Calculated properties

Li2MnS2 (P-3m1, No. 164) by DFT-HSE06 => HSE06 band gap reduction on ferromagnetic spin alignment 0.49 eV, HSE06 band gap E_g for ferromagnetic ordering 3.13 eV
Li2MnI4 (Cmmm, No. 65) by DFT-HSE06 => HSE06 band gap reduction on ferromagnetic spin alignment 0.22 eV, HSE06 band gap E_g for ferromagnetic ordering 3.62 eV
CsVBr3 (P63/mmc, No. 194) by DFT-HSE06 => HSE06 band gap reduction on ferromagnetic spin alignment 1.08 eV, HSE06 band gap E_g for ferromagnetic ordering 3.01 eV
hexagonal CsNiF3 (P63/mmc, No. 194) by DFT-HSE06 => HSE06 band gap reduction on ferromagnetic spin alignment 0.05 eV, HSE06 band gap E_g for ferromagnetic ordering 6.18 eV
Cs2ZnMnF6 (P4/mmm, No. 123) by DFT-HSE06 => HSE06 band gap reduction on ferromagnetic spin alignment 0.89 eV, HSE06 band gap E_g for ferromagnetic ordering 4.56 eV
Li2MnCl4 (C2/m, No. 12) by DFT-HSE06 => HSE06 band gap reduction on ferromagnetic spin alignment 0.68 eV, HSE06 band gap E_g for ferromagnetic ordering 4.66 eV
Ba2MnScO5 (Pbam, No. 55) by DFT-HSE06 => HSE06 band gap reduction on ferromagnetic spin alignment 0.55 eV, HSE06 band gap E_g for ferromagnetic ordering 2.70 eV
Na4LiFeF8 (Cmmm) by DFT-HSE06 => HSE06 band gap reduction on ferromagnetic spin alignment 0.05 eV, HSE06 band gap E_g for ferromagnetic ordering 5.11 eV
Cs2PbNiF6 (Fm-3m, No. 225) by DFT-HSE06 => HSE06 band gap reduction on ferromagnetic spin alignment 0.43 eV, HSE06 band gap E_g for ferromagnetic ordering 5.11 eV
CsCrF3 (P4/mbm, No. 127) by DFT-HSE06 => HSE06 band gap reduction on ferromagnetic spin alignment 0.74 eV, HSE06 band gap E_g for ferromagnetic ordering 3.59 eV
LiCr3TeO8 (R3m, No. 160) by DFT-HSE06 => HSE06 band gap reduction on ferromagnetic spin alignment 0.53 eV, HSE06 band gap E_g for ferromagnetic ordering 1.87 eV
NiTeF6 (R-3, No. 148) by DFT-HSE06 => HSE06 band gap reduction on ferromagnetic spin alignment 0.58 eV, HSE06 band gap E_g for ferromagnetic ordering 4.24 eV